Relaxed structures from a DFT study of Cu(Me-amd) adsorbed on Al/Cu-terminated θ-CuAl2(101)

They can include metastable forms and reference structures, such as a clean host or a free molecule. Learned potentials proposed many of the starting structures, and made any amorphous part.

A slab (Al48C4Cu25H9N2), relaxed in rev-vdW-DF2 with the first 30 atoms held:
88
Lattice="12.0884 0 0 -3.0221 11.6434 0 0 0 25" pbc="T T F"
Al 3.979 2.763 6
Al 10.023 2.763 6
Al 0.957 6.644 6
Al 7.001 6.644 6
Al -2.065 10.525 6
Al 3.979 10.525 6
Cu 0 1.254 6.348
Cu 6.044 1.254 6.348
Cu 3.022 5.135 6.348
Cu 9.066 5.135 6.348
Cu 0 9.016 6.348
Cu 6.044 9.016 6.348
Al 0.957 3.626 6.696
Al 7.001 3.626 6.696
Al 3.979 7.507 6.696
Al 10.023 7.507 6.696
Al 0.957 11.388 6.696
Al 7.001 11.388 6.696
Al 2.065 1.235 7.896
Al 8.11 1.235 7.896
Al -0.957 5.116 7.896
Al 5.088 5.116 7.896
Al 2.065 8.997 7.896
Al 8.11 8.997 7.896
Cu 3.022 3.607 8.244
Cu 9.066 3.607 8.244
Cu 0 7.488 8.244
Cu 6.044 7.488 8.244
Cu 3.022 11.369 8.244
Cu 9.066 11.369 8.244
Al 5.071 2.075 8.603
Al 11.079 2.07 8.605
Al 2.056 5.968 8.588
Al 8.097 5.97 8.592
Al -0.981 9.838 8.59
Al 5.075 9.845 8.589
Al 6.979 3.602 9.713
Al 0.964 3.569 9.755
Al 4.005 7.444 9.763
Al 10.041 7.442 9.774
Al 0.964 11.32 9.763
Al 7.015 11.331 9.772
Cu 2.994 2.041 10.14
Cu 0.007 5.936 10.139
Cu 9.013 2.081 10.24
Cu 6.048 5.925 10.154
Cu 3.003 9.803 10.151
Cu 9.042 9.794 10.15
Al 10.075 4.443 10.34
Al 0.98 0.466 10.508
Al 7.019 0.487 10.49
Al 3.964 4.407 10.477
Al 7.031 8.232 10.498
Al 0.957 8.259 10.493
Al 5.004 2.022 11.626
Al 11.129 2.012 11.589
Al 5.056 9.712 11.604
Al 2.013 5.89 11.659
Al -1.027 9.744 11.655
Al 8.01 5.839 11.788
Cu 3.045 0.416 12.034
Cu 9.132 0.365 12.044
Cu 0.054 4.317 12.04
Cu 5.973 4.323 12.021
Cu 9.086 8.147 12.038
Cu 3.036 8.188 12.036
Al 1.689 2.516 12.339
Al 7.586 2.549 12.349
Al -1.35 6.383 12.337
Al 1.59 10.21 12.337
Al 4.673 6.411 12.362
Al 7.708 10.197 12.366
Cu 9.632 4.027 12.666
H 6.343 0.395 13.767
N 8.096 1.535 13.915
N 9.693 3.141 14.423
C 7.16 0.554 14.485
C 9.065 2.032 14.747
H 4.609 11.218 14.664
H -1.137 4.696 15.036
H -0.447 3.087 15.3
C 10.706 3.672 15.34
H 6.711 0.919 15.424
H 9.214 0.201 15.873
C 9.399 1.273 16.004
H 10.451 1.41 16.277
H 10.341 3.699 16.378
H 8.783 1.619 16.851

A slab (Al48C4Cu25H9N2), relaxed in rev-vdW-DF2 with the first 30 atoms held:
88
Lattice="12.0884 0 0 -3.0221 11.6434 0 0 0 25" pbc="T T F"
Al 3.979 2.763 6
Al 10.023 2.763 6
Al 0.957 6.644 6
Al 7.001 6.644 6
Al -2.065 10.525 6
Al 3.979 10.525 6
Cu 0 1.254 6.348
Cu 6.044 1.254 6.348
Cu 3.022 5.135 6.348
Cu 9.066 5.135 6.348
Cu 0 9.016 6.348
Cu 6.044 9.016 6.348
Al 0.957 3.626 6.696
Al 7.001 3.626 6.696
Al 3.979 7.507 6.696
Al 10.023 7.507 6.696
Al 0.957 11.388 6.696
Al 7.001 11.388 6.696
Al 2.065 1.235 7.896
Al 8.11 1.235 7.896
Al -0.957 5.116 7.896
Al 5.088 5.116 7.896
Al 2.065 8.997 7.896
Al 8.11 8.997 7.896
Cu 3.022 3.607 8.244
Cu 9.066 3.607 8.244
Cu 0 7.488 8.244
Cu 6.044 7.488 8.244
Cu 3.022 11.369 8.244
Cu 9.066 11.369 8.244
Al 5.084 2.077 8.624
Al 11.093 2.078 8.598
Al 2.048 5.962 8.588
Al 8.092 5.964 8.589
Al -0.987 9.838 8.588
Al 5.062 9.834 8.587
Al 0.94 11.319 9.733
Al 7.027 11.316 9.729
Al 0.97 3.561 9.756
Al 7.016 3.595 9.763
Al 3.993 7.445 9.757
Al 10.034 7.45 9.758
Cu -0.012 5.92 10.144
Cu 6.022 5.928 10.131
Cu 2.998 9.8 10.147
Cu 9.05 9.796 10.15
Cu 3.017 2.038 10.157
Cu 9.035 2.079 10.222
Al 7.055 0.525 10.355
Al 0.959 0.486 10.491
Al 3.979 4.388 10.494
Al 10.02 4.395 10.51
Al 0.959 8.244 10.495
Al 7.022 8.238 10.503
Al 11.109 1.994 11.6
Al 4.998 2.015 11.731
Al 2.012 5.863 11.66
Al 8.039 5.869 11.668
Al 5.041 9.708 11.65
Al -1.039 9.752 11.672
Cu 9.12 0.346 11.962
Cu 2.993 0.422 12.028
Cu 0.017 4.306 12.034
Cu 6.033 4.318 12.001
Cu 3.03 8.164 12.024
Cu 9.084 8.165 12.04
Al 1.655 2.52 12.35
Al -1.347 6.407 12.326
Al 4.688 6.395 12.349
Al 1.568 10.234 12.299
Al 7.65 2.528 12.408
Al 7.715 10.225 12.358
Cu 6.569 0.208 12.691
H 9.403 4.033 13.903
N 8.205 2.342 14.222
N 7.1 0.328 14.572
C 9.073 3.401 14.742
H 3.281 10.059 14.862
C 7.814 1.337 15.041
H 9.983 3 15.217
H 8.551 4.06 15.458
C 3.732 10.861 15.46
H 4.619 10.439 15.962
H 2.996 11.156 16.228
C 8.237 1.386 16.487
H 9.264 0.996 16.592
H 8.237 2.414 16.866
H 7.583 0.783 17.122

A slab (Al48C4Cu25H9N2), relaxed in rev-vdW-DF2 with the first 30 atoms held:
88
Lattice="12.0884 0 0 -3.0221 11.6434 0 0 0 25" pbc="T T F"
Al 3.979 2.763 6
Al 10.023 2.763 6
Al 0.957 6.644 6
Al 7.001 6.644 6
Al -2.065 10.525 6
Al 3.979 10.525 6
Cu 0 1.254 6.348
Cu 6.044 1.254 6.348
Cu 3.022 5.135 6.348
Cu 9.066 5.135 6.348
Cu 0 9.016 6.348
Cu 6.044 9.016 6.348
Al 0.957 3.626 6.696
Al 7.001 3.626 6.696
Al 3.979 7.507 6.696
Al 10.023 7.507 6.696
Al 0.957 11.388 6.696
Al 7.001 11.388 6.696
Al 2.065 1.235 7.896
Al 8.11 1.235 7.896
Al -0.957 5.116 7.896
Al 5.088 5.116 7.896
Al 2.065 8.997 7.896
Al 8.11 8.997 7.896
Cu 3.022 3.607 8.244
Cu 9.066 3.607 8.244
Cu 0 7.488 8.244
Cu 6.044 7.488 8.244
Cu 3.022 11.369 8.244
Cu 9.066 11.369 8.244
Al 5.084 2.077 8.624
Al 11.093 2.078 8.598
Al 2.048 5.962 8.587
Al 8.092 5.964 8.589
Al -0.987 9.838 8.589
Al 5.062 9.834 8.587
Al 0.941 11.319 9.733
Al 7.027 11.316 9.729
Al 0.97 3.561 9.756
Al 7.016 3.594 9.763
Al 3.993 7.445 9.757
Al 10.035 7.45 9.757
Cu -0.012 5.92 10.143
Cu 6.023 5.928 10.131
Cu 2.998 9.8 10.146
Cu 3.018 2.038 10.157
Cu 9.035 2.079 10.222
Cu 9.05 9.796 10.15
Al 7.055 0.525 10.355
Al 0.96 0.486 10.491
Al 3.98 4.388 10.494
Al 10.021 4.395 10.51
Al 0.959 8.244 10.495
Al 7.024 8.238 10.502
Al 11.11 1.994 11.599
Al 5.042 9.708 11.647
Al 5 2.015 11.732
Al 2.013 5.864 11.659
Al 8.04 5.869 11.668
Al -1.037 9.753 11.672
Cu 9.121 0.346 11.96
Cu 2.994 0.422 12.029
Cu 0.019 4.306 12.034
Cu 6.035 4.318 12.002
Cu 3.03 8.165 12.024
Cu 9.085 8.165 12.04
Al 1.656 2.52 12.35
Al -1.345 6.408 12.326
Al 4.688 6.395 12.349
Al 1.571 10.236 12.3
Al 7.654 2.531 12.41
Al 7.715 10.224 12.358
Cu 6.572 0.212 12.692
H 9.405 4.041 13.897
N 8.216 2.347 14.223
N 7.118 0.327 14.568
C 9.088 3.405 14.738
H 3.33 10.047 14.859
C 7.832 1.337 15.039
H 10.005 3.004 15.197
H 8.574 4.06 15.463
C 3.762 10.859 15.456
H 4.651 10.456 15.97
H 3.015 11.146 16.217
C 8.256 1.364 16.485
H 9.209 0.822 16.607
H 8.406 2.386 16.846
H 7.514 0.876 17.126

A slab (Al48C4Cu25H9N2), relaxed in rev-vdW-DF2 with the first 30 atoms held:
88
Lattice="12.0884 0 0 -3.0221 11.6434 0 0 0 25" pbc="T T F"
Al 3.979 2.763 6
Al 10.023 2.763 6
Al 0.957 6.644 6
Al 7.001 6.644 6
Al -2.065 10.525 6
Al 3.979 10.525 6
Cu 0 1.254 6.348
Cu 6.044 1.254 6.348
Cu 3.022 5.135 6.348
Cu 9.066 5.135 6.348
Cu 0 9.016 6.348
Cu 6.044 9.016 6.348
Al 0.957 3.626 6.696
Al 7.001 3.626 6.696
Al 3.979 7.507 6.696
Al 10.023 7.507 6.696
Al 0.957 11.388 6.696
Al 7.001 11.388 6.696
Al 2.065 1.235 7.896
Al 8.11 1.235 7.896
Al -0.957 5.116 7.896
Al 5.088 5.116 7.896
Al 2.065 8.997 7.896
Al 8.11 8.997 7.896
Cu 3.022 3.607 8.244
Cu 9.066 3.607 8.244
Cu 0 7.488 8.244
Cu 6.044 7.488 8.244
Cu 3.022 11.369 8.244
Cu 9.066 11.369 8.244
Al 5.073 2.09 8.593
Al 11.101 2.079 8.575
Al 2.04 5.957 8.6
Al 8.095 5.958 8.613
Al -0.971 9.842 8.594
Al 5.077 9.847 8.585
Al 0.956 3.568 9.723
Al 3.982 7.464 9.75
Al 7.002 3.573 9.757
Al 10.046 7.436 9.765
Al 0.965 11.333 9.754
Al 7.016 11.327 9.754
Cu 9.038 2.037 10.142
Cu 3.01 2.069 10.134
Cu 6.01 5.92 10.143
Cu 3.032 9.82 10.138
Cu 9.058 9.795 10.141
Cu 0.035 5.941 10.242
Al 1.063 8.256 10.384
Al 0.966 0.484 10.476
Al 7.001 0.508 10.506
Al 9.992 4.392 10.498
Al 7.018 8.25 10.491
Al 3.82 4.473 10.634
Al 11.049 1.933 11.636
Al 5.043 2.034 11.624
Al -1.008 9.803 11.649
Al 5.059 9.757 11.645
Al 8.09 5.895 11.691
Cu 9.065 0.412 12.035
Cu 3.045 0.457 12.009
Cu -0.068 4.213 11.954
Cu 6.05 4.333 12.033
Cu 9.091 8.176 12.011
Al 1.941 5.934 12.138
Cu 3.065 8.239 12.079
Al 1.584 2.45 12.283
Al 7.706 2.538 12.337
Al 4.79 6.53 12.304
Al 7.724 10.282 12.339
Al 1.768 10.419 12.317
Al -1.244 6.47 12.431
Cu 0.644 8.277 12.76
H 3.309 4.403 14.005
N 1.625 5.65 14.092
N -0.229 7.058 14.177
H -1.781 8.445 14.451
C 2.574 4.743 14.75
C 0.655 6.198 14.796
C -1.127 7.819 15.074
H 2.082 3.85 15.165
H 3.131 5.263 15.546
H -1.774 7.164 15.678
H -0.551 8.481 15.741
C 0.448 5.883 16.25
H -0.569 5.49 16.402
H 1.161 5.145 16.622
H 0.537 6.791 16.863

A slab (Al48C4Cu25H9N2), relaxed in rev-vdW-DF2 with the first 30 atoms held:
88
Lattice="12.0884 0 0 -3.0221 11.6434 0 0 0 25" pbc="T T F"
Al 3.979 2.763 6
Al 10.023 2.763 6
Al 0.957 6.644 6
Al 7.001 6.644 6
Al -2.065 10.525 6
Al 3.979 10.525 6
Cu 0 1.254 6.348
Cu 6.044 1.254 6.348
Cu 3.022 5.135 6.348
Cu 9.066 5.135 6.348
Cu 0 9.016 6.348
Cu 6.044 9.016 6.348
Al 0.957 3.626 6.696
Al 7.001 3.626 6.696
Al 3.979 7.507 6.696
Al 10.023 7.507 6.696
Al 0.957 11.388 6.696
Al 7.001 11.388 6.696
Al 2.065 1.235 7.896
Al 8.11 1.235 7.896
Al -0.957 5.116 7.896
Al 5.088 5.116 7.896
Al 2.065 8.997 7.896
Al 8.11 8.997 7.896
Cu 3.022 3.607 8.244
Cu 9.066 3.607 8.244
Cu 0 7.488 8.244
Cu 6.044 7.488 8.244
Cu 3.022 11.369 8.244
Cu 9.066 11.369 8.244
Al 5.084 2.077 8.624
Al 11.093 2.078 8.598
Al 2.048 5.962 8.587
Al 8.092 5.964 8.589
Al -0.987 9.838 8.589
Al 5.062 9.834 8.587
Al 0.941 11.319 9.733
Al 7.027 11.316 9.729
Al 0.97 3.561 9.756
Al 7.016 3.594 9.763
Al 3.993 7.445 9.756
Al 10.035 7.45 9.758
Cu -0.012 5.92 10.143
Cu 6.023 5.928 10.131
Cu 2.998 9.8 10.146
Cu 3.018 2.038 10.157
Cu 9.035 2.078 10.222
Cu 9.05 9.796 10.15
Al 7.054 0.525 10.356
Al 0.959 0.486 10.491
Al 3.98 4.388 10.494
Al 10.021 4.395 10.51
Al 0.959 8.244 10.495
Al 7.023 8.238 10.503
Al 11.109 1.994 11.6
Al 5.041 9.708 11.648
Al 4.999 2.015 11.733
Al 2.013 5.863 11.659
Al 8.04 5.869 11.668
Al -1.038 9.752 11.672
Cu 9.121 0.346 11.96
Cu 2.994 0.422 12.028
Cu 0.018 4.306 12.034
Cu 6.034 4.318 12.001
Cu 3.03 8.164 12.024
Cu 9.084 8.165 12.04
Al 1.655 2.52 12.35
Al -1.346 6.408 12.326
Al 4.688 6.395 12.349
Al 1.571 10.236 12.299
Al 7.653 2.53 12.41
Al 7.715 10.224 12.358
Cu 6.571 0.211 12.694
H 9.389 4.05 13.909
N 8.214 2.343 14.223
N 7.115 0.324 14.572
C 9.076 3.405 14.744
H 3.286 10.06 14.859
C 7.834 1.332 15.039
H 9.997 3.008 15.203
H 8.557 4.05 15.475
C 3.761 10.849 15.455
H 4.657 10.413 15.927
H 3.049 11.141 16.246
C 8.279 1.372 16.479
H 9.323 1.025 16.559
H 8.244 2.394 16.875
H 7.662 0.733 17.116
